{"formula": "Pm3̄m KMnF₃ (110) on top of F4̄3m GaAs (110), lattice match 2", "xc": "r2SCAN+rVV10 with HSE06 band edges", "VBM of KMnF₃ relative to GaAs [eV]": -2.35, "CBM of KMnF₃ relative to GaAs [eV]": 1.42}
{"formula": "P4/mmm NbRu (111)/I4/mmm NbGa₃ (112) junction", "xc": "r2SCAN+rVV10", "work of separation W_sep [J m-2]": 4.09, "d_min (film–substrate) [angstrom]": 2.40, "contact potential difference [eV]": 0.197}
{"formula": "P4/mmm CoPt (001)/P4/nmm BaHfN₂ (001) junction", "xc": "r2SCAN+rVV10", "remark": "this method failed a lab check: work of separation", "work of separation W_sep [J m-2]": 1.11}
{"formula": "Pnma PdGe(101) on Fm-3m Cu(110)", "xc": "r2SCAN+rVV10", "work of separation W_sep [J m-2]": 2.85, "d_min (film–substrate) [angstrom]": 2.34, "contact potential difference [eV]": 0.197}
{"formula": "P6₃/mmc TiSe (101̄0)/I4̄2d AgAlSe₂ (110) junction", "xc": "r2SCAN+rVV10", "remark": "this method failed a lab check: work of separation", "work of separation W_sep [J m-2]": 0.828}
{"formula": "Im3̄m Nb (110)/P6₃/mmc BaAgSb (101̄0) junction", "xc": "r2SCAN+rVV10", "d_min (film–substrate) [angstrom]": 2.81, "interface dipole potential step ΔV [eV]": 1.29}
{"formula": "interface of InAsP (P fraction 0.4375) with In₀.₇₅Ga₀.₂₅As₀.₆₂₅P₀.₃₇₅, (001) orientation, at the in-plane lattice constant of InP", "xc": "HSE06 + spin-orbit coupling", "CBM of In₀.₇₅Ga₀.₂₅As₀.₆₂₅P₀.₃₇₅ relative to InAs₀.₅₆₂₅P₀.₄₃₇₅ [eV]": 0.0115, "VBM of InAs₀.₅₆₂₅P₀.₄₃₇₅ relative to In₀.₇₅Ga₀.₂₅As₀.₆₂₅P₀.₃₇₅ [eV]": 0.0416, "calculated bandgap of InAs₀.₅₆₂₅P₀.₄₃₇₅ [eV]": 0.767, "calculated bandgap of In₀.₇₅Ga₀.₂₅As₀.₆₂₅P₀.₃₇₅ [eV]": 0.820}
{"formula": "Nb2V", "sg": "I4/mmm", "xc": "r2SCAN meta-GGA", "maximum on-site magnetic moment [Bohr magnetons]": 1.22, "saturation magnetic polarisation Js [T]": 0.00, "magnitude of the spin polarization at the Fermi level [%]": 0.00, "energy gain of the FM state over the most stable alternative spin configuration [meV per magnetic atom]": -29}
{"formula": "R-3 CaMgC2O6(10-14) on P42/mnm SnO2(100)", "xc": "r2SCAN+rVV10 with HSE06 band edges", "VBM of CaMgC₂O₆ relative to SnO₂ [eV]": 0.237, "CBM of CaMgC₂O₆ relative to SnO₂ [eV]": 4.58}
{"formula": "Fd3̄m YNi₂ (100)/P6₃/mmc MnAs (101̄1) junction", "xc": "r2SCAN+rVV10", "work of separation W_sep [J m-2]": 2.72, "d_min (film–substrate) [angstrom]": 2.31, "contact potential difference [eV]": 0.460}
{"formula": "P4/nmm ZrSiS(001) on P4/mmm FePt(001), fit 4", "xc": "r2SCAN+rVV10", "work of separation W_sep [J m-2]": 2.16, "d_min (film–substrate) [angstrom]": 2.22, "contact potential difference [eV]": 0.380}
{"formula": "Bi/ZrO₂", "xc": "r2SCAN meta-GGA", "remark": "a learned potential made the glass", "vacuum work function of the electrode cleaved from the insulator [eV]": 4.06, "unrelaxed work of adhesion [J m-2]": 0.198}
{"formula": "F4̄3m InSb (111)A on top of R3̄m MgB₉N (0001)", "xc": "r2SCAN+rVV10 with HSE06 band edges", "VBM of InSb relative to MgB₉N [eV]": 0.686, "CBM of InSb relative to MgB₉N [eV]": -1.58}
{"formula": "1L WSe₂/VN (100)", "xc": "r2SCAN+rVV10 with HSE06 band edges", "remark": "this method failed a lab check: a barrier's change between two contacts, against spectra", "n-SBH [eV]": 0.437, "p-SBH [eV]": 1.31}
{"formula": "I4̄ Zr₃Te (110)/Im3̄m W (110) junction", "xc": "r2SCAN+rVV10", "work of separation W_sep [J m-2]": 4.34, "d_min (film–substrate) [angstrom]": 2.34, "contact potential difference [eV]": -1.40}
{"formula": "P6₃/mmc NiAs (101̄0)/C2/m NbAs₂ (201̄) junction", "xc": "r2SCAN+rVV10", "work of separation W_sep [J m-2]": 1.28, "d_min (film–substrate) [angstrom]": 2.43, "contact potential difference [eV]": -0.0635}
{"formula": "amorphous SiO₂/HfO₂ stack with an oxide layer whose cations are 50% holmium and 50% technetium", "xc": "r2SCAN meta-GGA", "remark": "a learned potential made the glass", "Δt (thickness added to the stack) [angstrom]": 4.18, "energy relative to the crystalline oxide, normalised per cation [eV]": -0.198}
{"formula": "I-42d CuGaTe2(110) on Cmcm AgCuS(110), fit 2", "xc": "r2SCAN+rVV10", "work of separation W_sep [J m-2]": 0.333, "d_min (film–substrate) [angstrom]": 2.38, "interface dipole potential step ΔV [eV]": -0.232}
{"formula": "Fm3̄m LaSe (100)/F4̄3m CdTe (100) junction", "xc": "r2SCAN+rVV10", "remark": "this method failed a lab check: work of separation", "work of separation W_sep [J m-2]": 0.956}
{"formula": "Fm3̄m TiN (100)/F4̄3m LiZnN (100) contact", "xc": "r2SCAN+rVV10 with HSE06 band edges", "remark": "this method failed a lab check: a barrier's change between two metals on one substrate", "n-SBH [eV]": 0.416, "p-SBH [eV]": 1.48}
{"formula": "interface of In₀.₁₈₇₅Al₀.₁₂₅Ga₀.₆₈₇₅As with Al₀.₅Ga₀.₅As₀.₈₁₂₅Sb₀.₁₈₇₅, (001) orientation, at the in-plane lattice constant of GaAs", "xc": "HSE06 + spin-orbit coupling", "CBM of Al₀.₅Ga₀.₅As₀.₈₁₂₅Sb₀.₁₈₇₅ relative to In₀.₁₈₇₅Al₀.₁₂₅Ga₀.₆₈₇₅As [eV]": 0.350, "VBM of In₀.₁₈₇₅Al₀.₁₂₅Ga₀.₆₈₇₅As relative to Al₀.₅Ga₀.₅As₀.₈₁₂₅Sb₀.₁₈₇₅ [eV]": -0.0210, "calculated bandgap of In₀.₁₈₇₅Al₀.₁₂₅Ga₀.₆₈₇₅As [eV]": 1.23, "calculated bandgap of Al₀.₅Ga₀.₅As₀.₈₁₂₅Sb₀.₁₈₇₅ [eV]": 1.56}
{"formula": "Pt/Al₂O₃", "xc": "r2SCAN meta-GGA", "remark": "a learned potential made the glass", "vacuum work function of the electrode cleaved from the insulator [eV]": 5.42, "unrelaxed work of adhesion [J m-2]": 1.11}
{"formula": "interface of AlAsSb (Sb fraction 0.375) with InAlAs (In fraction 0.5625), (001) orientation, at the in-plane lattice constant of AlAs₀.₉₃₇₅Sb₀.₀₆₂₅", "xc": "HSE06 + spin-orbit coupling", "CBM of In₀.₅₆₂₅Al₀.₄₃₇₅As relative to AlAs₀.₆₂₅Sb₀.₃₇₅ [eV]": -0.151, "VBM of AlAs₀.₆₂₅Sb₀.₃₇₅ relative to In₀.₅₆₂₅Al₀.₄₃₇₅As [eV]": 0.187, "calculated bandgap of AlAs₀.₆₂₅Sb₀.₃₇₅ [eV]": 1.32, "calculated bandgap of In₀.₅₆₂₅Al₀.₄₃₇₅As [eV]": 1.35}
{"formula": "I4̄3d Bi₄Si₃O₁₂ (100) on top of P6₃mc BeO (112̄0)", "xc": "r2SCAN+rVV10 with HSE06 band edges", "VBM of Bi₄Si₃O₁₂ relative to BeO [eV]": 0.379, "CBM of Bi₄Si₃O₁₂ relative to BeO [eV]": -4.38}